## TiN(100) (clean surface), (benzene)(1,3-cyclohexadiene)ruthenium adsorbed on a full inhibitor layer of acetic acid (bound by AcOH → C2H3O2* + ½ H2; 5.6 per nm²), less one molecule per cell,, supercell area of 1.78 nm²
rev-vdW-DF2//r2SCAN+rVV10 results
remark: not checked against measurements; its electronic state is in doubt
non-dissociative adsorption energy (negative if bound): -0.89 eV

## amorphous SiO2 film surface with an areal OH density of 4.1/nm², MoO2Cl2 adsorbed on a full inhibitor layer of dichlorodimethylsilane (bound by SiMe2Cl2 + H* → SiC2H6Cl* + HCl; 2.8 per nm²), supercell area of 1.45 nm²
optB88-vdW//r2SCAN+rVV10 results
remark: not checked against measurements; one patch of a glass that a learned potential made; the slab has a lower form
non-dissociative adsorption energy (negative if bound): -0.55 eV

## 2×1-reconstructed Si(100) with both atoms of each dimer terminated by one H apiece, methoxo(methyl)bis(methylcyclopentadienyl)hafnium adsorbed, supercell area of 1.18 nm²
HSE06-D3(BJ)//r2SCAN+rVV10 results
remark: not checked against measurements
non-dissociative adsorption energy (negative if bound): -0.84 eV

## bare Co(0001) surface, HfCl4 adsorbed on a full inhibitor layer of (dimethylamino)trimethylsilane (bound by SiMe3(NMe2) → SiC5H14N* + ½ H2; 2.0 per nm²), supercell area of 1.47 nm²
optB88-vdW//r2SCAN+rVV10 results
remark: not checked against measurements; it binds more strongly between the inhibitors
non-dissociative adsorption energy (negative if bound): -0.78 eV

## amorphous Al2O3 film surface with an areal OH density of 7.2/nm², W(CO)6 adsorbed on a full inhibitor layer of aniline (bound by aniline + OH* → C6H6N* + H2O; 4.5 per nm²), less one molecule per cell,, supercell area of 1.11 nm²
r2SCAN+rVV10 results
remark: not checked against measurements; one patch of a glass that a learned potential made; the slab has a lower form
non-dissociative adsorption energy (negative if bound): -0.48 eV

## bare WC(0001), ending in W, aniline adsorbed, supercell area of 0.88 nm²
RPBE//r2SCAN+rVV10 results
remark: not checked against measurements
non-dissociative adsorption energy (negative if bound): -1.13 eV

## amorphous Si2N2O slab bearing NH2 (1.7 nm⁻²), OH (3.4 nm⁻²) and NH (3.4 nm⁻²), Mo(CO)6 adsorbed, supercell area of 1.18 nm²
HSE06-D3(BJ)//r2SCAN+rVV10 results
remark: not checked against measurements; one patch of a glass that a learned potential made; the slab has a lower form
non-dissociative adsorption energy (negative if bound): -0.70 eV

## bare Cu(111) surface, trichloro(cyclopentadienyl)hafnium adsorbed, supercell area of 0.88 nm²
optB88-vdW//r2SCAN+rVV10 results
remark: not checked against measurements
non-dissociative adsorption energy (negative if bound): -0.73 eV

## bare W(110), HfCl4 adsorbed on a full inhibitor layer of ethanethiol (bound by EtSH → C2H5S* + ½ H2; 6.1 per nm²), less one molecule per cell,, 1.48 nm² cell
optB88-vdW//r2SCAN+rVV10 results
remark: not checked against measurements; it binds more strongly between the inhibitors
non-dissociative adsorption energy (negative if bound): -0.49 eV

## bare Mo(110), RuO4 adsorbed, 1.12 nm² cell
r2SCAN+rVV10 results
non-dissociative adsorption energy (negative if bound): -8.91 eV

## clean TiSi2(001) with the C54 structure, dichlorobis(cyclopentadienyl)hafnium adsorbed, supercell area of 1.57 nm²
RPBE//r2SCAN+rVV10 results
remark: not checked against measurements; the adsorbed molecule has a nearly broken bond; the slab has a lower form
non-dissociative adsorption energy (negative if bound): -0.12 eV

## amorphous TiO2 with 4.1 OH per nm², tricarbonyl(trimethylenemethane)ruthenium adsorbed on a full inhibitor layer of ethanol (bound by EtOH + OH* → C2H5O* + H2O; 4.1 per nm²), less one molecule per cell,, 1.46 nm² cell
ωB97M-V//r2SCAN+rVV10 results
remark: not checked against measurements; one patch of a glass that a learned potential made
non-dissociative adsorption energy (negative if bound): -0.71 eV